Calculated properties

Task: estimate the r2SCAN+rVV10 result for orthorhombic Mg2IrH3 (Cmc21).
Answer: ΔH_f -0.4 eV per atom